First-principles data

Task: estimate the r2SCAN result for the 99Ru Mössbauer spectrum of Y2RuCu (Fm-3m).
Answer: chemical isomer shift of Ru relative to ruthenium metal 0.12 mm/s and Ru quadrupole coupling constant 0.00 mm/s

Task: estimate the r2SCAN result for Sr2Au4Zn3Sn (P-4m2).
Answer: wavelength at the reflectance minimum 690 nm and R at the reflectance dip 70 %